Na₂BaMo₂O₈ in C2/c was studied in r2SCAN meta-GGA, where its incompressibility equals 20 GPa.
Within r2SCAN meta-GGA, ErZr2TaRu4 in P4/mmm (remark: 4f moments left out) is found to have a net spin moment of 0.00 μB per atom.
MgBe3NOF9 in P3c1 was studied in r2SCAN+rVV10, where its V/N equals 11.5 Å³ per atom.
MgZn₂As₂ in P4₂/nmc was studied in HSE06 hybrid DFT, where its calculated direct gap E_g^dir equals 1.28 eV.
LiGaO₂ in Pna2₁ was studied in a calculation of effective masses (r2SCAN on HSE06's structure, without spin-orbit coupling), where its energy separation between the highest and second-highest valence bands at the VBM k-point equals 0.09 eV.
Mg2PbAs2 in P63/mmc was studied in r2SCAN+rVV10, where its lattice thermal conductivity along the a axis at 300 K from the Boltzmann transport equation with r2SCAN equals 0.86 W m-1 K-1, its κ_L along b at 300 K (r2SCAN, phonon BTE) equals 0.86 W m-1 K-1, its c-axis κ_lat at 300 K from first-principles Boltzmann transport (r²SCAN) equals 1.00 W m-1 K-1, its thermal-conductivity-weighted median phonon mean free path at 300 K from r2SCAN BTE calculations equals 6.5 nm, its r2SCAN-BTE orientationally averaged lattice thermal conductivity at 300 K in the isotopically pure limit equals 0.92 W m-1 K-1 and its four-phonon contribution to the total scattering rate of heat-carrying phonons at 300 K (BTE, r2SCAN) equals 17.0 %.
CoRh₃O₆ in R3 (temperature: 300) was studied in r2SCAN meta-GGA, where its c-axis κ_lat at 300 K from first-principles Boltzmann transport (r²SCAN) equals 53.90 W m-1 K-1.
the GaAlSiO₄ (210) surface in Pna2₁ was studied in r2SCAN meta-GGA, where its ionization potential (IP) equals 6.26 eV.
the Sr₂Mg₂Cu₃Zn₁₂ (101̄4) surface in R3̄m was studied in r2SCAN meta-GGA, where its surface energy σ equals 0.99 J/m2.
Within HSE06 hybrid DFT, Cs₆CdPb₈ in Pa3̄ is found to have a calculated direct gap E_g^dir of 1.46 eV and a calculated band-gap energy (incl. SOC) of 1.24 eV.
Within r2SCAN+rVV10, KTl₂AlF₆ in Fm3̄m is found to have a shear modulus μ of 9 GPa and an elastic modulus of 25 GPa.
Mo₄RuAl₆B₄ in Immm was studied in r2SCAN meta-GGA, where its formation energy equals -0.54 eV/atom.
Within r2SCAN+rVV10, Ge₂Te₃ in C2 (NM calculation) is found to have a V/N of 33.8 Å³ per atom.
Within r2SCAN, from the elastic constants, Be₅Si₂N₆ in Pmma is found to have a polycrystalline longitudinal sound velocity of 12.81 km/s, a transverse elastic wave velocity v_t of the polycrystalline material of 8.02 km/s and a Debye temperature (T_D) derived from the elastic tensor of 1327 K.
Within r2SCAN meta-GGA, Nb3Mo2ReAl2 in C2 is found to have a ⟨ε_2^inter⟩ (λ = 800–2500 nm) of 60.3, an average 700–1350 nm optical absorption per particle volume for a small spherical nanoparticle in water of 3.8 μm² per μm³ and an average 400–700 nm optical absorption per particle volume for a small spherical nanoparticle in water of 9.6 μm² per μm³.
Dy2Pt2Pb in P4/mbm was studied in r2SCAN meta-GGA, where its volumetric mass density equals 13.78 g/cm³ and its total DOS at the Fermi energy equals 0.434 per eV per atom.